Computed values

* α-cristobalite SiO2(101) with 4.9 single silanols per nm², band of the torsion of OH bonded to Si (one mode per cell) at the reacting site after the step O-H* + HfI4 → O-HfI3* + HI, 1.6 nm² cell: r2SCAN+rVV10 (remark: not checked against measurements; the product may have lower forms) infrared intensity (per cell, field normal to the surface) 0.1 km/mol